Simulation summary

When (H3O)K2UO2(C2O4)2(HSeO3)·H2O (space group P-1, triclinic) is calculated with r²SCAN+U, the computed E_gap is 2.6 eV.